First-principles data

Calculations on an In atom (bonded to 5 O; 2.71 Å from the defect) at an O vacancy (charge +2; the missing O was bonded to 4 In; nearest metals In at 2.2 Å, In at 2.4 Å, In at 2.4 Å, In at 2.7 Å and In at 4.0 Å) in amorphous In$_2$O$_3$ with DFT (r2SCAN) (remark: such values missed their lab check, which had only other elements; a learned potential made the glass) yield a ¹¹⁵In quadrupolar coupling constant C_Q of -202 MHz and an asymmetry η$_Q$ of the quadrupole coupling tensor of 0.42.